Calculated properties

YBi$_2$O$_4$Br [P4/mmm] by r2SCAN+rVV10 → density 7.90 g/cm³, energy above competing phases -83 meV/atom, cohesive energy 5.02 eV/atom
MgIn2Te4 [I-4] by r2SCAN+rVV10 → density 5.14 g/cm³, energy above competing phases -11 meV/atom, cohesive energy 3.03 eV/atom [lab value: MgIn2Te4 (β-Cu2HgI4 type, I-42m): density = 5.39 g/cm³]
CuFeV$_4$O$_{12}$ [C2] by r2SCAN+U → density 3.58 g/cm³, energy above competing phases 19 meV/atom
NaPaO$_3$ [Pm$\bar{3}$m] by r²SCAN → density 6.18 g/cm³, energy above competing phases 95 meV/atom, cohesive energy 6.42 eV/atom
ZrTe$_5$ [Cmcm] by r2SCAN+D4 → density 5.87 g/cm³, energy above competing phases -25 meV/atom, states at Fermi level 0.02 per eV per atom [lab value: density = 6.102 g/cm³ (X-ray lattice constants)]
CuCrSnS4 [Imma] by r²SCAN → density 4.55 g/cm³, energy above competing phases -33 meV/atom, cohesive energy 3.93 eV/atom [lab value: CuCrSnS4 (cubic, Fd-3m): density = 4.51 g/cm³]
UNi$_4$P$_2$ [P4$_2$/mnm] by r²SCAN → density 9.87 g/cm³, energy above competing phases -18 meV/atom, cohesive energy 5.14 eV/atom, states at Fermi level 0.73 per eV per atom
plagionite (Pb$_5$Sb$_8$S$_{17}$) by r2SCAN+rVV10 → density 5.50 g/cm³, energy above competing phases 0 meV/atom, cohesive energy 3.45 eV/atom [lab value: density = 5.54 g/cm³ (plagionite)]